| Compound | System | Functional | Remark | Shortest N-Si bond distance [Å] | d_max(N–Si) [Å] |
|---|---|---|---|---|---|
| bare β-Si3N4(10-10) | surface N atom (bonded to 3 Si; 2.1 Å below the adsorbate-free surface's top heavy atom) beside intact adsorbed acetic acid, coverage 0.76 per nm² | r²SCAN+rVV10 | at best metastable, as a reacted form is lower; a bond of the surface opens | 1.69 | 1.72 |